Calculated properties

We ran r2SCAN+rVV10 on ordered In0.75Ga0.25Te0.875S0.125 [Amm2, No. 38] (remark: doubtful: it includes the strain energy of another functional's geometry) and found that its E_f is -0.38 eV/atom.

When SnPb3O [Pm-3m, No. 221] is calculated with PBE, the E_f is -0.29 eV/atom.